{"compound": "YNaSe2", "space_group": "R-3m", "method": "LDA", "atomic volume [Å3/atom]": 24.0}